DFT results

Within r2SCAN, copper at the symmetric [11̄0] tilt boundary Σ3 (112) of fcc aluminum (replacing Al, 5.12 solute atoms per nm²) is found to have a shortest copper-aluminum distance of 2.55 Å, a minimum Cu-Cu internuclear distance of 2.82 Å and an additional expansion perpendicular to the boundary plane vs. the clean boundary of -0.56 Å.